First-principles data

PBEsol run on In₂NbO₈V [P2], cell parameters taken from In₂TaNbO₈ finished: average electron effective mass = 2.14 m0
HSE06 run on Sr2Ge3O8 [C2/m] finished: average electron effective mass = 0.37 m0
HSE06 run on O₂Si [P2₁/c] finished: average electron effective mass = 0.57 m0; vs expt.: O2Si (amorphous): electron mass = 0.5 m_e (film, tunnelling effective mass, thermally grown thin oxide, Fowler-Nordheim tunnelling)
r2SCAN+rVV10 run on orthorhombic LaO₄Ta finished: average electron effective mass = 1.51 m0